{"formula": "Fe13Sn3", "sg": "Pm-3m", "xc": "TPSS", "magnetic moment per atom [μB per atom]": 1.83}
{"formula": "Cu4FeF7", "sg": "F-43m", "xc": "PBE+U", "unit-cell edge length a [angstrom]": 9.008}
{"formula": "TiN", "sg": "P63/mmc", "case": "on the lattice of HfN", "xc": "PBEsol", "density of states within about 0.2 eV of the Fermi energy [states/eV per atom]": 0.486}
{"formula": "Pb2AlNbO6", "sg": "Pmm2", "xc": "LDA", "atomic volume [Å³/atom]": 11.9}
{"formula": "AlIn2GaAs2Bi2", "sg": "Pmm2", "xc": "PBEsol", "mass density [g cm⁻³]": 6.226, "avg. NN distance r_NN [angstrom]": 2.609, "unit-cell edge length a [angstrom]": 4.335, "unit-cell parameter b [angstrom]": 8.802, "c [angstrom]": 6.249, "average Bi-site bond length (4 nearest neighbors) [angstrom]": 2.779}
{"formula": "Y2SSe2", "sg": "P-6m2", "case": "+2% biaxial strain in the (0001) plane, other dimensions held", "xc": "PBEsol", "remark": "without LO-TO splitting", "top zone-centre optical mode [1/cm]": 343}
{"formula": "vacancy-ordered double perovskite Cs2PbCl6", "case": "+0.75% uniaxial strain along [111]", "xc": "RPBE", "calculated E_g [eV]": 1.08}
{"formula": "rhombohedral Al4C3", "case": "+4.5% biaxial strain in the (0001) plane, other dimensions held", "xc": "r2SCAN", "calculated E_g [eV]": 1.55, "experiment": "unstrained Al4C3 (R-3m): band gap = 3.0 eV (approximate value)"}
{"formula": "RbKNb2O6", "sg": "P4/mmm", "case": "-0.8% uniaxial strain along [001]", "xc": "r2SCAN", "E_strained − E_unstrained [meV/atom]": 1.021, "uniaxial normal stress (compression negative) [GPa]": -3.180}
{"formula": "NbWSSe3", "sg": "P3m1", "xc": "PBE+D3(BJ)", "formation energy from the elements [eV per atom]": -0.78}
{"formula": "ZnCr2O4", "sg": "I41/amd", "xc": "MACE-MPA-0 (machine-learned potential)", "remark": "doubtful", "VRH shear modulus G [GPa]": 61.86, "polycrystalline Young's modulus (Hill) [GPa]": 164.6, "Hill-averaged Poisson ratio": 0.330, "polycrystalline P-wave velocity [km s⁻¹]": 6.912, "v_t (polycrystal) [km s⁻¹]": 3.481, "Debye temperature Θ_D from the average sound velocity [K]": 525.0}
{"formula": "Cd4Hg3SeTe6", "sg": "R3m", "xc": "Stillinger-Weber (force field)", "atomic volume [Å³/atom]": 32.9}